Simulation summary

Ru at the Σ7 symmetric tilt GB with (321) boundary plane and [-111] rotation axis in fcc Cu (solute swapped for a Cu atom 1.8 Å from the plane of the boundary, one per 0.96 nm² of boundary area) was studied in r2SCAN meta-GGA (remark: this method missed its lab check), where its segregation energy relative to a substitutional site in bulk Cu (negative = favorable segregation) equals -0.13 eV.
nickel at the coincidence interface joining Cu(111) to a graphene bilayer (solute on the most open Cu site, 0.66 nm² per solute atom, 12:13 surface-cell match, 16.1° rotation, graphene strain -1.5% and -1.5%) was studied in r2SCAN+rVV10 (remark: not checked against measurements; an idealized interface, with no sites tried inside the graphene), where its segregation energy relative to a substitutional site in bulk Cu (negative = favorable segregation) equals 0.20 eV.
Au at the coincidence interface of Cu(111) with Ta-terminated WC-type TaN(0001) (substituting for Cu 1.1 Å from the interface plane, one solute atom per 0.66 nm², matched at 4:3 surface cells, rotated by 30°, TaN strained by -0.6% and -0.6%) was studied in r2SCAN meta-GGA (remark: not checked against measurements; an idealized interface, with no sites tried inside the TaN), where its segregation energy relative to a substitutional site in bulk Cu (negative = favorable segregation) equals 0.17 eV.
Within DFT (PBEsol), Sb segregant at the Ti-terminated Cu(111)/TiN(111) coincidence interface (one impurity atom per 0.66 nm², near-coincidence match of 4:3 surface cells, in-plane rotation 30°, misfit accommodated by straining TiN -2.4% and -2.4%) (remark: not checked against measurements; an idealized interface, with no sites tried inside the TiN) is found to have a segregation energy at the preferred site with respect to the substitutional position in bulk Cu (negative = exothermic) of -0.55 eV.
Ge at the coincidence interface of Cu(111) with Ta-terminated trigonal Ta2N(0001) (substituting for Cu 3.1 Å from the interface plane, one solute atom per 0.72 nm², matched at 13:9 surface cells, rotated by 13.9°, Ta2N strained by -1.2% and -1.2%) was studied in r2SCAN meta-GGA (remark: not checked against measurements; an idealized interface, with no sites tried inside the Ta2N), where its segregation energy relative to a substitutional site in bulk Cu (negative = favorable segregation) equals -0.10 eV.